r²SCAN+rVV10 gives CaAg₂F₁₂ [P4̄m2] a band gap pressure coefficient of -73.2 meV/GPa, a theoretical slope of E_g versus the natural logarithm of volume of 1.47 eV, a theoretical slope of the minimum direct gap vs. ln(V/V_0) of 1.47 eV and a bulk modulus (K) of 20.0 GPa.

r²SCAN predicts that CaGa₂As₂ [R3̄m] has a band gap pressure coefficient of 14.1 meV/GPa, a theoretical slope of E_g versus the natural logarithm of volume of -0.88 eV, a theoretical slope of the minimum direct gap vs. ln(V/V_0) of -4.46 eV and a bulk modulus (K) of 61.9 GPa.

r²SCAN gives BaCoOS [Cmcm] a band gap pressure coefficient of -22.7 meV/GPa, a theoretical slope of E_g versus the natural logarithm of volume of 1.54 eV, a theoretical slope of the minimum direct gap vs. ln(V/V_0) of 1.58 eV, a relative change in magnetic moment per unit volumetric strain, (dM/M)/(dV/V) of 0.24 and a bulk modulus (K) of 67.8 GPa.

r²SCAN predicts that Ca₆Ge₂O [Fm3̄m] has a band gap pressure coefficient of -19.7 meV/GPa, a theoretical slope of E_g versus the natural logarithm of volume of 0.91 eV, a theoretical slope of the minimum direct gap vs. ln(V/V_0) of 1.37 eV and a bulk modulus (K) of 46.1 GPa.

r²SCAN gives ordered ZnTe₀.₅S₀.₅ [Cm] a band gap pressure coefficient of 58.1 meV/GPa, a theoretical slope of E_g versus the natural logarithm of volume of -3.56 eV, a theoretical slope of the minimum direct gap vs. ln(V/V_0) of -3.56 eV and a bulk modulus (K) of 61.3 GPa.

r²SCAN gives ordered In₀.₇₅Ga₀.₂₅N [Cm] a band gap pressure coefficient of 23.1 meV/GPa, a theoretical slope of E_g versus the natural logarithm of volume of -3.46 eV, a theoretical slope of the minimum direct gap vs. ln(V/V_0) of -3.46 eV and a bulk modulus (K) of 150 GPa.

r²SCAN predicts that NaLa(SO₄)₂ [P1̄] has a band gap pressure coefficient of 98.9 meV/GPa, a theoretical slope of E_g versus the natural logarithm of volume of -6.45 eV, a theoretical slope of the minimum direct gap vs. ln(V/V_0) of -6.43 eV and a bulk modulus (K) of 65.2 GPa.

r²SCAN+rVV10 predicts that TeS₂ [Pbcn] has a band gap pressure coefficient of -186 meV/GPa, a theoretical slope of E_g versus the natural logarithm of volume of 3.05 eV, a theoretical slope of the minimum direct gap vs. ln(V/V_0) of 3.05 eV and a bulk modulus (K) of 16.4 GPa.

r²SCAN predicts that La2O(CN2)2 [C2/c] has a band gap pressure coefficient of 3.5 meV/GPa, a theoretical slope of E_g versus the natural logarithm of volume of -0.34 eV, a theoretical slope of the minimum direct gap vs. ln(V/V_0) of -0.59 eV and a bulk modulus (K) of 98.4 GPa.

r²SCAN gives Pb₂(SO₄)F₂ [C2/c] a band gap pressure coefficient of 12.3 meV/GPa, a theoretical slope of E_g versus the natural logarithm of volume of -0.89 eV, a theoretical slope of the minimum direct gap vs. ln(V/V_0) of -1.21 eV and a bulk modulus (K) of 72.5 GPa.

r²SCAN+U predicts that Mg₃₀NiVO₃₂ [P4/mmm] has a band gap pressure coefficient of 4.4 meV/GPa, a theoretical slope of E_g versus the natural logarithm of volume of -0.75 eV, a relative change in magnetic moment per unit volumetric strain, (dM/M)/(dV/V) of 0.01 and a bulk modulus (K) of 169 GPa.

r²SCAN gives PrBi₂O₄Br [P4/mmm] (remark: 4f levels left out) a band gap pressure coefficient of -43.4 meV/GPa, a theoretical slope of E_g versus the natural logarithm of volume of 2.70 eV, a theoretical slope of the minimum direct gap vs. ln(V/V_0) of 2.31 eV and a bulk modulus (K) of 62.2 GPa.